Calculated properties

compound	symmetry	case	method	remark	result
beta-silicon nitride	P6_3/m, #176	boron–carbon complex (B_{Si}–C_{N}), 3-fold Si-coordinated N site, mean distance 1.73 Å, total magnetic moment 1 μB for q = +1 and 0 μB for q = 0	DD-r2SCAN	such values missed their lab check	effective phonon energy at charge +1, +1/0 configuration coordinate 53 meV; energy released on relaxing charge state 0 from the equilibrium geometry of charge state +1 to its own 1.61 eV; HR factor, q = 0, starting at the q = +1 geometry 21; effective phonon energy at charge 0, +1/0 configuration coordinate 71 meV; free-to-bound emission linewidth at 0 K (electron capture in charge state +1) 0.49 eV
hexagonal lanthanum(III) oxide	P-3m1, #164	nitrogen substituting for oxygen (N_{O}), total magnetization (μB): 1 for q = +6, 0 for q = +5, metastable minimum for q = +5	r2SCAN	it has rearranged away from the named sites; one charge is never the lowest (negative U); an unsure charge correction; one charge would lose its carrier to a band; one vibration describes it poorly; such values missed their lab check	effective phonon energy at charge +6, +6/+5 configuration coordinate 54 meV; HR factor, q = +5, starting at the q = +6 geometry 100; effective phonon energy at charge +5, +6/+5 configuration coordinate 17 meV; free-to-bound emission linewidth at 0 K (electron capture in charge state +6) 0.41 eV
HZO	Pc, #7	yttrium–hydrogen complex (Y_{Zr}–H_{i}), total magnetization (μB): 1 for q = +1, 0 for q = 0, metastable minimum for q = 0	HSE06	the same atoms are lower as another defect; such values missed their lab check	effective phonon energy at charge +1, +1/0 configuration coordinate 28 meV; energy released on relaxing charge state 0 from the equilibrium geometry of charge state +1 to its own 1.38 eV; HR factor, q = 0, starting at the q = +1 geometry 38; effective phonon energy at charge 0, +1/0 configuration coordinate 32 meV; free-to-bound emission linewidth at 0 K (electron capture in charge state +1) 0.59 eV
diamond-cubic Ge	Fd-3m	Al on Ge's site next to Al on Ge's site, net spin 1 μB at charge -1 and 0 μB at charge -2	DD-r2SCAN	the pair isn't bound at some charges; such values missed their lab check	effective phonon energy at charge -1, -1/-2 configuration coordinate 17 meV; energy released on relaxing charge state -2 from the equilibrium geometry of charge state -1 to its own 0.14 eV; HR factor, q = -2, starting at the q = -1 geometry 7.0; effective phonon energy at charge -2, -1/-2 configuration coordinate 21 meV; free-to-bound emission linewidth at 0 K (electron capture in charge state -1) 0.13 eV